| Formula | System | Method | Remark | Result |
|---|---|---|---|---|
| OH-terminated α-cristobalite SiO<sub>2</sub>(101) with 4.9 single Si-OH groups per nm² | band of the antisymmetric Si-Cl stretch of Cl bonded to Si (2 modes per cell) at the reacting site after the step O-H* + Si(nPr)Cl3 → O-SiCl3* + C3H8, 1.6 nm² cell | DFT (PBEsol) | not checked against measurements; the product may have lower forms | IR band intensity per simulation cell (electric field along the surface normal) 2.2 km/mol |
| SiHFBr⁻(g) → SiFBr⁻(g) + H(g) | - | ωB97M-V//ωB97X-D3(BJ) | not checked against measurements | dissociation energy D_0 3.20 eV |